titanium carbide in Fm-3m, no. 225, copper impurity atoms dissolved, rich limits from the elemental reference phases or the onset of spontaneous vacancy formation, neglecting secondary compound phases by RPBE on r2SCAN geometries (remark: not checked against measurements) -> equilibrium activation energy of diffusion as an interstitial, from its most stable site (Ti-rich) 4.71 eV, equilibrium activation energy of diffusion as an interstitial, from its most stable site (C-rich) 4.21 eV
Ta in Im-3m, dissolved Cu by RPBE on r2SCAN geometries (remark: the same calculation in r2SCAN missed its lab check) -> equilibrium activation energy of diffusion as an interstitial, from its most stable site 2.90 eV
TiN in Fm-3m, dissolved Si, rich limits set by the pure elements or spontaneous vacancies, ignoring other compounds by RPBE on r2SCAN geometries (remark: not checked against measurements) -> equilibrium activation energy of diffusion as an interstitial, from its most stable site (Ti-rich) 7.35 eV, equilibrium activation energy of diffusion as an interstitial, from its most stable site (N-rich) 9.11 eV
CoSi2 in Fm-3m, dissolved Al, rich limits set by the pure elements or spontaneous vacancies, ignoring other compounds by optB86b-vdW on r2SCAN geometries (remark: not checked against measurements) -> equilibrium activation energy of diffusion as an interstitial, from its most stable site (Co-rich) 4.40 eV, equilibrium activation energy of diffusion as an interstitial, from its most stable site (Si-rich) 3.73 eV